First-principles data

Calculations on InAlPAs (R3m) (at 3 GPa) with r2SCAN meta-GGA yield a lattice constant a of 4.044 Å, a lattice constant c of 19.77 Å, a density of 4.408 g/cm³, a mean distance to the nearest neighbour of 2.403 Å, a shortest distance from P to its first shell of neighbours of 2.329 Å and a longest distance from P to its first shell of neighbours of 2.501 Å. With HSE06 hybrid DFT, we obtain for BaGaTaO5 (C2/c) a calculated band gap of 5.03 eV. With AM05, we obtain for Cs₂Pb₂I₃Cl₂Br (Amm2) a formation energy of -1.25 eV per atom. Calculations on In₂GaN₃ (P3̄m1) (+1.5% uniaxial deformation along [0001]) with DFT (PBEsol) yield a calculated band gap of 0.38 eV. With PET-OMat-S (machine-learned potential), we obtain for LaCo₂Sn₂B (P4/mmm) a lowest optical phonon at the zone centre (negative if imaginary) of 62.12 cm⁻¹. Calculations on Ba2CdCaSe4 (P2/m) with r2SCAN meta-GGA yield a mean distance from the Cd site to its 6 nearest neighbours of 2.973 Å. With MS2, we obtain for CsKCd₂As₂ (P3̄m1) (remark: doubtful: it includes the strain energy of another functional's geometry) a formation energy of -0.39 eV per atom. With PET-OMat-S (machine-learned potential), we obtain for Fe₂Pd₃Ni (C2/m) (remark: without LO-TO splitting) a highest zone-center phonon frequency of 251 cm⁻¹. Calculations on Mg₂ZnO₃ (Cc) (-2.4% biaxial strain parallel to (001)) with DFT (PBEsol) yield a volume of 11.5 Å³ per atom. With HISS, we obtain for MgAuIn (F4̄3m) a lowest optical phonon at the zone centre (negative if imaginary) of 125.4 cm⁻¹. Calculations on cubic Pt₃Al with vdW-DF2 yield a calculated band gap of 0.00 eV. Calculations on Ca₂ScTaO₆ (I4/m) with DFT (PBEsol) (remark: doubtful) yield a static dielectric constant of 180.6. Calculations on CaYSeS (R3m) with DFT (PBEsol) yield an elastic Debye temperature of 378.6 K. Calculations on Nb₆VZn (I4/mmm) with DFT (PBEsol) (remark: without LO-TO splitting) yield a highest zone-center phonon frequency of 248 cm⁻¹. Calculations on WPd3 (I4/mmm) (at 5 GPa) with r²SCAN+D3(BJ)-ATM yield a density of states within about 0.2 eV of the Fermi level of 0.598 states/eV per atom and a mean Fermi velocity of 4.279 10⁵ m/s. Calculations on V3CN2 (Amm2) (on the lattice of Ta3CN2) with DFT (PBEsol) yield a resistivity at 300 K of 57.9 μΩ cm.